First-principles data

Compound  Case  Method  Remark  Mean bond length of O bound to 2 cations (at the polarization's negative face) [Å]  Mean Bader charge of O bound to 2 cations (at the polarization's negative face) [e]  Mean bond length of O bound to 3 cations (at the polarization's negative face) [Å]  Mean Bader charge of O bound to 3 cations (at the polarization's negative face) [e]  Mean bond length of OH bound to 1 cation (at the polarization's negative face) [Å]  Mean Bader charge of OH bound to 1 cation (at the polarization's negative face) [e]
a free-standing (011) film of 8 cation layers cut from polar orthorhombic (Pca21) Hf0.5Zr0.5O2  polar axis c, Hf and Zr in alternate planes, with 2 H2O taken up on each face per 37 Å² cell  r2SCAN+rVV10  not checked against measurements; it may have no barrier to the lower form; only metastable  2.04  -1.29  2.09  -1.30  2.06  -0.68